Simulation summary

## a-SiO2 with an OH site density of 4.1 sites/nm², reaction O-H* + Mo(PhEt)2 → O-Mo(PhEt)(PhEt·H)* (Mo(PhEt)2 = bis(ethylbenzene)molybdenum) at a full inhibitor layer of bis(dimethylamino)dimethylsilane (bound by SiMe2(NMe2)2 + H* → SiC4H12N* + C2H7N; 2.1 per nm²), less one molecule per cell,, 1.45 nm² supercell, gas pressure 10 Pa
transition-state theory on r²SCAN+rVV10 results
remark: not checked against measurements; a lower path may exist; a spectator ligand has slipped on or left its metal; an unconfirmed saddle; one patch of a glass that a learned potential made; the reference layer relaxed to a lower form; the slab has a lower form; with estimated vibrations
log10(r_net / s⁻¹) per site at 150 °C, competing reactions neglected: -22.3
log10(r_net / s⁻¹) per site at 250 °C, competing reactions neglected: -18.4
log10(r_net / s⁻¹) per site at 350 °C, competing reactions neglected: -15.9

## amorphous Si3N4 film surface with NH2 and NH site densities of 4.3 and 4.3 nm⁻², respectively, reaction Ru(tmm)(CO)3 → Ru(tmm)(CO)2* + CO (Ru(tmm)(CO)3 = tricarbonyl(trimethylenemethane)ruthenium) at a full inhibitor layer of trichloro(propyl)silane (bound by Si(nPr)Cl3 + H* → SiC3H7Cl2* + HCl; 2.6 per nm²), 1.16 nm² supercell, gas pressure 10 Pa
transition-state theory on r²SCAN+rVV10 results
remark: not checked against measurements; a higher saddle may lie on the way; from a constrained structure, not a true saddle; its edge-sharing tetrahedra may be unusually reactive; one patch of a glass that a learned potential made; the slab has a lower form; with estimated vibrations
log10(r_net / s⁻¹) per site at 150 °C, competing reactions neglected: -23.8
log10(r_net / s⁻¹) per site at 250 °C, competing reactions neglected: -19.3
log10(r_net / s⁻¹) per site at 350 °C, competing reactions neglected: -16.2

## a-Al2O3 with an OH site density of 7.2 sites/nm², reaction SiMe3(NEt2) → SiMe3* + NEt2* (SiMe3(NEt2) = (diethylamino)trimethylsilane), 1.11 nm² supercell, gas pressure 10 Pa
transition-state theory on HSE06-D3(BJ)//r²SCAN+rVV10 results
remark: r2SCAN+rVV10 missed its lab check on sticking probabilities; one patch of a glass that a learned potential made; the product can fall back, so it assumes a further step that takes 1 s; the slab has a lower form; with estimated vibrations
log10(r_net / s⁻¹) per site at 150 °C, competing reactions neglected: -10.1
log10(r_net / s⁻¹) per site at 250 °C, competing reactions neglected: -8.9
log10(r_net / s⁻¹) per site at 350 °C, competing reactions neglected: -9.4
log10(r_net / s⁻¹) per site at 450 °C, competing reactions neglected: -10.4

## clean Ru(0001), reaction Hf(NEtMe)4 → Hf(NEtMe)3* + NEtMe* (Hf(NEtMe)4 = tetrakis(ethylmethylamido)hafnium) at a full inhibitor layer of acetic acid (bound by AcOH → C2H3O2* + ½ H2; 7.6 per nm²), 1.57 nm² supercell, gas pressure 10 Pa
transition-state theory on rev-vdW-DF2//r²SCAN+rVV10 results
remark: not checked against measurements; a surface atom is drawn up, over an unknown barrier; from a constrained structure, not a true saddle; its electronic state is in doubt; the final products' energy is unknown; with estimated vibrations
log10(r_net / s⁻¹) per site at 150 °C, competing reactions neglected: -75.2
log10(r_net / s⁻¹) per site at 250 °C, competing reactions neglected: -62.2
log10(r_net / s⁻¹) per site at 350 °C, competing reactions neglected: -53.3